PBEsol ΔSCF on r2SCAN geometries predicts that the Zn–Cu complex (Zn<sub>Si</sub>–Cu<sub>i</sub>) in Si (charge -1, atom: Cu with 1 Zn at 2.30 Å and 9 Si at 2.51 to 2.89 Å, part of the defect) (remark: such values missed their lab check, which had only other elements; one k-point can split like atoms by about 0.3 eV) has a Cu 2p core-level shift with respect to the copper interstitial in the +1 charge state of -1.03 eV.
RPBE//rev-vdW-DF2 predicts that the reaction Al(Cp)* → Al* + (Cp)* on Al/Sc-terminated Al3Sc(111) (remark: this method puts whole depositions too far uphill) has a ΔE<sub>r</sub> (each adsorbed species calculated separately) of -0.05 eV.
HSE06 on r2SCAN geometries predicts that a Zn atom (bonded to 4 O; 3.27 Å from the defect) at an O vacancy holding one H (charge -1; as H on metal; the missing O was bonded to 1 In and 2 Zn; nearest metals Zn at 1.2 Å, In at 1.9 Å, Zn at 2.1 Å, Ga at 3.1 Å and Zn at 3.7 Å) in amorphous InGaZnO4 of low density (5.53 g/cm³) (remark: such values missed their lab check; a learned potential made the glass; metals trap two of the electrons, and in HSE06 such forms are almost never as stable as charge +1; includes a lasting rearrangement of the glass) has a ⁶⁷Zn quadrupole coupling constant (C_Q) of 32.4 MHz.
r²SCAN predicts that an O atom (bonded to 1 In, 1 Ga and 1 Zn; to 2 In, 1 Ga and 1 Zn without the defect; 2.57 Å from the defect) at an O vacancy holding one H (charge -1; as H on metal; the missing O was bonded to 1 In, 1 Ga and 1 Zn; nearest metals Ga at 1.8 Å, Zn at 2.0 Å, In at 2.5 Å, Zn at 3.0 Å and Zn at 3.3 Å) in amorphous oxide with a metal composition of In:Ga:Zn = 2:1:2 (remark: such values missed their lab check; a learned potential made the glass; it may ionize in a larger cell; metals trap two of the electrons, and in HSE06 such forms are almost never as stable as charge +1; includes a lasting rearrangement of the glass) has a ¹⁷O quadrupole coupling constant (C_Q) of 4.92 MHz and an electric field gradient asymmetry parameter of 0.66.